amorphous WO3 slab model of tungsten native oxide with 4.1 OH/nm² relative to an amorphous SiO2 slab with 4.1 OH/nm², initial uptake of (2,4-dimethylpentadienyl)(ethylcyclopentadienyl)ruthenium with no inhibitor, P_prec = 10 Pa
functional: transition-state theory on r²SCAN+rVV10 (no better than guessing on published processes)
remark: this method missed its lab check on sticking probabilities; first steps on ideal surfaces, not a film's selectivity; one patch of a glass that a learned potential made; the slab has a lower form; this approach missed its lab check on selectivity; uptake on SiO2 is rough
base-10 logarithm of the oxidized-W-to-SiO2 uptake rate ratio at 250 °C: 6.3
base-10 logarithm of the oxidized-W-to-SiO2 uptake rate ratio at 350 °C: 5.2